Within DFT (r2SCAN), Y3AlS6 (space group Cmc21, No. 36) is found to have a wavenumber of the highest-lying longitudinal polar phonon of 484 cm-1.